Calculated properties

At the r2SCAN+rVV10 on rev-vdW-DF2 geometries level, an ordered monolayer of the amine C10H6F17N (R-NH2 → RNH2*, R = 1H,1H,2H,2H-perfluorodecyl) on (111) face of bare nickel (2.75 molecules/nm², 1 per cell) (remark: not checked against measurements; uncertain by about 0.2 μB) shows a ΔM_spin of the FM slab upon adsorption of -0.2 μB per molecule.